Compound  Space group  Case  Functional  Remark  E_vac − E_VBM [eV]  experiment
InGaSSe  R3m  sheet, 2 layers  r2SCAN+D3(BJ)  doubtful  6.44  -
Sc2O3 (0001)  R-3c, No. 167  9.4 Å thin film  DFT-PBE  -  8.02  -
InGa2PSb2 (010)  Imm2, No. 44  8.6 Å thin film  DFT-HSE06  -  4.79  -
Pb3Sn2S5 (010)  C2/m, No. 12  11.7 Å thin film  optB86b-vdW  -  4.50  -
α-SnO  -  2D form, 1-layer  DFT (LDA)  -  5.46  SnO (P4/nmm): ionisation energy = 4.65 eV (film, p-type, measured in air, photoelectron spectroscopy in air)
YSc4N5 (110)  I4/m, No. 87  20.4 Å thin film  DFT-PBE  -  3.87  -
Ga2In3As5 (11-20)  R3m, No. 160  8.4 Å thin film  DFT-r2SCAN  -  5.18  -
Al2B2As3Sb (010)  Cm, No. 8  9.3 Å thin film  PBEsol+D3(BJ)  -  4.84  -